First-principles data

## orthorhombic MgSc2In [Cmcm, #63], Pb atom occupying an In lattice site (Pb_In), on 1 of 12 sublattice sites
r2SCAN+rVV10+SOC results
density of states within about 0.4 eV of the Fermi level: 0.722 states/eV per atom

## orthorhombic RuNiSi [Pnma, #62]
DFT-PBEsol results
volume: 11.8 Å³/atom

## Ge, Mg at a substitutional site (Mg_Ge), on 1 of 54 sublattice sites
DFT (r2SCAN) results
computed gap between filled and empty levels: 0.000 eV

## rhombohedral Sn2Ge3SeTe4 (11-20) surface [R3m, #160], 4.3 Å thick
DFT (r2SCAN) results
mean distance to the nearest neighbour: 2.753 Å
distance between the film's outermost nuclei: 2.154 Å
shortest distance between two atoms: 2.585 Å

## TiPt4S10 [P-3m1]
PBE0 results
computed widest gap near the Fermi level: 1.337 eV
computed gap between filled and empty levels: 1.337 eV

## CdAlSbS [R3m], (11-20) surface, 6.4 Å film
HISS results
computed smallest direct gap: 1.961 eV

## KFeMo2O8 [P-3], neutral Mo vacancy, 36-atom cell, from the pure elements
r2SCAN+rVV10 results
defect formation energy: 11.40 eV

## orthorhombic CrMoRu6Al4 [Amm2, #38]
DFT (r2SCAN) results
density: 8.827 g/cm³
mean distance to the nearest neighbour: 2.579 Å
lattice constant a: 6.029 Å
lattice constant b: 4.242 Å
lattice constant c: 12.69 Å
mean distance from Cr to its 8 nearest neighbours: 2.599 Å

## Ca2LaNbO6 [R3], Hf substituting for Nb, 1 in 4
DFT (r2SCAN) results
lattice constant a: 5.784 Å
lattice constant c: 15.00 Å
mean distance from the doped site to its 6 nearest neighbours: 2.103 Å
change in volume per atom: 0.685 %

## orthorhombic TiAl2 (001) surface [Pmmn, #59], 8.4 Å thick
HSEsol results
computed band gap: 0.00 eV

## trigonal Ti2W5C3N4 [P3m1, #156], O atom occupying a N lattice site (O_N) (site 3 of 4), O doping level: 8.33%
hybrid DFT (HSE06) results
density of states within about 0.4 eV of the Fermi level: 0.259 states/eV per atom

## trigonal PdNiIn3 (11-20) surface [P-3m1, #164], 8.9 Å thick
HSE12s results
work function: 4.36 eV

## monoclinic Rb2TcBr2I4 (001) surface [C2/m, #12], 12.6 Å thick
DFT (r2SCAN) results
density of states within about 0.2 eV of the Fermi level: 1.374 states/eV per atom

## trigonal Na2UF6 [P-3, #147]
hybrid DFT (HSE06) results
remark: doubtful
computed widest gap near the Fermi level: 3.571 eV

## tetragonal WPdNi2Ge2 [P4mm, #99], neutral Ge-on-Pd antisite (Ge_Pd), simulation box of 24 atoms
hybrid DFT (HSE06) results
density of states within about 0.4 eV of the Fermi level: 0.362 states/eV per atom

## cubic elpasolite Cs2KInCl6 (110) surface, 15.4 Å thick
DFT-PBEsol results
ionization energy: 6.56 eV

## trigonal SrMg5P4 [P-3m1, #164], neutral P vacancy (V_P) (4-fold site), simulation box of 40 atoms
DFT (LDA) results
remark: doubtful: the k-mesh, or the interpolation on it, may be too coarse
computed widest gap near the Fermi level: 0.840 eV
computed gap between filled and empty levels: 0.000 eV

## monoclinic Na2MgZrSe4 [P2/m, #10]
DFT-PBEsol results
lattice constant a: 6.768 Å
lattice constant b: 3.901 Å
lattice constant c: 7.227 Å
density: 4.372 g/cm³
mean distance to the nearest neighbour: 2.755 Å
β of the conventional cell: 108.1 °

## BaHAt [P4/nmm], neutral Ba vacancy, 24-atom cell
hybrid DFT (HSE06) results
computed widest gap near the Fermi level: 3.544 eV
computed gap between filled and empty levels: 0.000 eV

## triclinic Te2As2S [P-1, #2], atomically thin sheet, 1L
rVV10 results
ionization energy: 5.41 eV

## hexagonal Sc3Zr (0001) surface [P6_3/mmc, #194], 5.1 Å thick
DFT (r2SCAN) results
work function: 3.74 eV

## Cu2ZnSiS3Te [Cm], (010) surface, 3.8 Å film
hybrid DFT (HSE06) results
mean distance to the nearest neighbour: 2.252 Å
distance between the film's outermost nuclei: 3.443 Å
shortest distance between two atoms: 2.153 Å

## Mg6ZnAl [P-6m2], Hg substituting for Al, 1 in 6
DFT-PBEsol results
density of states within about 0.4 eV of the Fermi level: 0.367 states/eV per atom

## triclinic In2Ga2B4As5P3 [P1, #1]
DFT (r2SCAN) results
hole mass (harmonic mean over directions): 0.212 m_e